{"compound": "C replacing O in amorphous Al2O3 between molybdenum (110) electrodes", "system": "within the amorphous Al2O3 layer, d = 7.9 Å from the electrode's outermost plane, interface 1, 3 Al neighbours, 8.9×10¹³ cm^-2", "method": "HSE06", "remark": "one site in one model; includes another atom's leaving its site; includes a wider rearrangement of the stack; not checked against measurements", "formation energy at the electrode's Fermi level (against graphite and O2 molecules) [eV]": 7.60}
{"compound": "N on O's site in a stack of amorphous ZrO2 between Pt(111) electrodes", "system": "1.0 Å from the electrode's outer plane at interface 1, at a site bonded to 1 Pt + 3 Zr, 9.9×10¹³ per cm²", "method": "LAK", "remark": "one site in one model; the defect moves or rebonds away from this site; includes a wider rearrangement of the stack; run without spin; not checked against measurements", "formation energy at the electrode's Fermi level (against N2 molecules and O2 molecules) [eV]": 2.75}
{"compound": "V_O in a TaN(001)/m-HfO2(001)/TaN(001) stack", "system": "interface 2, m-HfO2 side, 4.6 Å from the electrode's surface plane, site bonded to 3 Hf, 7.5×10¹³ /cm²", "method": "r2SCAN", "remark": "one site in one model; not checked against measurements", "formation energy at the electrode's Fermi level (against O2 molecules) [eV]": 7.03, "scavenging energy to move this site's O into the electrode (negative if favourable) (between the electrode's inner atoms) [eV]": 4.73, "scavenging energy to move this site's O into the electrode (negative if favourable) (in a vacancy of N that the electrode already has) [eV]": 4.32, "energy to move this site's O to the nearer interface (negative if favourable) [eV]": 1.06}
{"compound": "V_O in an m-HfO2(010) stack with Mo(110) electrodes on both sides and 5.6 excess O/nm²", "system": "interface 2, m-HfO2 side, 9.9 Å from the electrode's surface plane, site bonded to 3 Hf, 9.4×10¹³ /cm²", "method": "HSE06", "remark": "one site in one model; not checked against measurements", "formation energy at the electrode's Fermi level (against O2 molecules) [eV]": 6.58, "scavenging energy to move this site's O into the electrode (negative if favourable) (between the electrode's inner atoms) [eV]": 6.08, "energy to move this site's O to the nearer interface (negative if favourable) [eV]": 2.82}
{"compound": "Ta on Al's site in a stack of amorphous Al2O3 between TaN(001) electrodes with 4.8 more O per nm²", "system": "2.4 Å from the electrode's outermost atomic layer at interface 1, bonded to 4 O, 8.0×10¹³ cm⁻²", "method": "LAK", "remark": "one site in one model; includes a wider rearrangement of the stack; not checked against measurements", "formation energy at the electrode's Fermi level (against bcc Ta and fcc Al) [eV]": 0.98}
{"compound": "Al on Ti's site in a stack of amorphous HfO2 between TiN(111) electrodes with 5.2 more O per nm²", "system": "at interface 1, in the electrode monolayer next to the oxide, with 3 N–defect and 3 O–defect bonds, 8.6×10¹³ cm⁻²", "method": "LAK", "remark": "one site in one model; not checked against measurements", "formation energy at the electrode's Fermi level (against fcc Al and hcp Ti) [eV]": 1.26}
{"compound": "O site occupied by C in a stack of amorphous SiO2 between two Mo(110) contacts with an extra 1.8 O per nm²", "system": "mixed Mo/Si site (2 Mo, 1 Si), 1.4 Å from the electrode's outermost plane at interface 1, 8.9×10¹³ cm⁻²", "method": "HSE06", "remark": "one site in one model; includes a wider rearrangement of the stack; not checked against measurements", "formation energy at the electrode's Fermi level (against graphite and O2 molecules) [eV]": 3.43}
{"compound": "N_O in the TiN(001)/m-ZrO2(010)/TiN(001) stack", "system": "interface 1, m-ZrO2 side, 9.8 Å from the electrode's surface plane, site bonded to 3 Zr, 9.2×10¹³ /cm²", "method": "r2SCAN", "remark": "one site in one model; not checked against measurements", "formation energy at the electrode's Fermi level (against N2 molecules and O2 molecules) [eV]": 3.04}
{"compound": "La-for-Zr substitution in a metal-insulator-metal structure of orthorhombic Hf0.5Zr0.5O2 with TiN(111) contacts", "system": "2.5 Å from the electrode's outermost atomic layer at interface 1, bonded to 6 O, 6.3×10¹³ cm⁻²", "method": "PBEsol", "remark": "one site in one model; not checked against measurements", "formation energy at the electrode's Fermi level (against double hcp La and hcp Zr) [eV]": -0.99}
{"compound": "Al_Hf defect in a W(110)/monoclinic HfO2(010)/W(110) capacitor (O excess of 5.6 nm⁻²)", "system": "interface 2, m-HfO2 side, 10.6 Å from the electrode's surface plane, site bonded to 7 O, 9.4×10¹³ /cm²", "method": "HSE06", "remark": "one site in one model; includes a wider rearrangement of the stack; a hybrid's energy for a metal is a doubtful reference; not checked against measurements", "formation energy at the electrode's Fermi level (against fcc Al and hcp Hf) [eV]": 2.51}
{"compound": "C_O in an amorphous-Ta2O5 stack between TiN(001) electrodes carrying 5.2×10¹⁴ additional O per cm²", "system": "at interface 1, in the electrode monolayer next to the oxide, with 1 Ta–defect and 1 Ti–defect bonds, 8.6×10¹³ cm⁻²", "method": "PBEsol", "remark": "one site in one model; the defect moves or rebonds away from this site; includes a wider rearrangement of the stack; not checked against measurements", "formation energy at the electrode's Fermi level (against graphite and O2 molecules) [eV]": 5.62}
{"compound": "interstitial H in a stack of amorphous HfO2 and amorphous SiO2 between TiN(001) electrodes with 1.7 more O per nm²", "system": "10.9 Å from the electrode's outer plane at interface 1 (with the amorphous HfO2) and 1.4 Å from the boundary between the oxides, in the amorphous HfO2, 8.6×10¹³ per cm²", "method": "LAK", "remark": "one site in one model; includes a wider rearrangement of the stack; only one void was searched; not checked against measurements", "formation energy at the electrode's Fermi level (against H2 molecules) [eV]": 0.37}